W₄ReMo₃Sn₄ (space group Amm2) (+1.5% biaxial strain in the (100) plane, other dimensions held) was studied in r2SCAN, where its DOS within ~0.4 eV of EF equals 0.412 states/eV per atom, its energy relative to the unstrained structure equals 10.23 meV per atom and its average in-plane stress (tensile positive) equals 5.383 GPa.
In₂GaAl₅N₈ (space group Cm) was studied in PBEsol, where its ΔHf equals -0.93 eV atom⁻¹.
Within r2SCANh, Y₂SeO₅ (space group Aem2) is found to have a calculated Eg of 4.32 eV.
Within SevenNet-l3i5 (machine-learned potential), CaPbSeO₆ (space group P312) is found to have a GH of 38.44 GPa, a VRH-averaged elastic modulus E of 100.8 GPa, an elastic stiffness constant C11 of 194.3 GPa, an elastic stiffness constant C12 of 110.2 GPa, an elastic stiffness constant C13 of 44.51 GPa and an elastic stiffness constant C33 of 96.67 GPa.
Within LDA, C₁₈H₈Se₄ (space group P2₁/c) is found to have a hole eff. mass (directional harmonic avg.) of 1.242 mₑ.
Co₃Pd (space group P-6m2) (no spin) was studied in MS0, where its cell volume per atom equals 11.2 A^3/atom.
Within PBEsol+DMFT, PdFe₂B (space group Cmcm) is found to have a max. long-lived d moment (PM state) of 1.404 μ_B, a largest instantaneous d-electron local moment of 2.175 μ_B and a quasiparticle mass enhancement of 3.156.
Ti₂PdNiSi₄ (space group Pm) (on the lattice of Hf2PdNiSi4) was studied in r2SCAN, where its DOS within ~0.2 eV of EF equals 0.586 states/eV per atom.